At the DFT-r2SCAN level, La4RhAgAu2 (R-3m) shows a maximum ρλ over the transport axes of 15.3 ×10⁻¹⁶ Ω m².
According to DFT-r2SCAN, orthorhombic CuP (No. 63) has a σ<sub>abs</sub>/V for a small spherical nanoparticle in water at λ = 400–700 nm of 17 μm²/μm³ and a σ<sub>abs</sub>/V for a small spherical nanoparticle in water at λ = 700–1350 nm of 13 μm²/μm³.